Calculated properties

Task: estimate the r2SCAN result for Co₂Ga₃Sn (Fmm2, #42).
Answer: volume per atom 15.5 Å^3/atom

Q: What does PBEsol give for Ir₃TeS (R3, #146)?
A: The volume per atom is 17.5 Å^3/atom.

Q: What does r2SCAN give for Hf₃NbPt₄Ge₄ (Pm, #6)?
A: The volume per atom is 16.5 Å^3/atom.

Task: estimate the r2SCAN result for AgZn2Ga (P4/mmm).
Answer: volume per atom 15.7 Å^3/atom

Q: What does r2SCAN give for Mn2VCr3W2O16 (Imm2) (remark: not the ground state)?
A: The volume per atom is 10.3 Å^3/atom.

Task: estimate the r2SCAN+D3(BJ)+SOC result for La₄Y₄BiSb₃ (I4mm, #107).
Answer: volume per atom 31.2 Å^3/atom

Task: estimate the SevenNet-l3i5 (machine-learned potential) result for Sc₅CoGa₄ (P4/mmm, #123).
Answer: volume per atom 18.2 Å^3/atom

Q: What does r2SCAN give for Zn2ZrSn3O10 (Cm)?
A: The volume per atom is 13.2 Å^3/atom.

Q: What does r2SCAN give for RbLiSnBr₃Cl₃ (P1, #1)?
A: The volume per atom is 32.3 Å^3/atom.

Q: What does PET-OMAD-S (machine-learned potential) give for Hf₅N₄ (I4/m, #87)?
A: The volume per atom is 12.6 Å^3/atom.

Task: estimate the HSE06 result for Cd2SnSe4 (I-4).
Answer: volume per atom 29.3 Å^3/atom

Q: What does r2SCAN+rVV10 give for FeMn₂Pd₂Ni₃ (P2/m, #10) (remark: not the ground state)?
A: The volume per atom is 12.8 Å^3/atom.

Q: What does r2SCAN give for MgMnF4 (C2/c)?
A: The volume per atom is 11.4 Å^3/atom.

Task: estimate the GAM result for V₂Pd (P4/nmm, #129).
Answer: volume per atom 14.3 Å^3/atom

Task: estimate the LDA result for Mg2AgGaSe2S2 (Fmm2).
Answer: volume per atom 22.7 Å^3/atom

Q: What does HSE06 give for Sb₂Ge₂O₇ (C2/m, #12)?
A: The volume per atom is 13.8 Å^3/atom.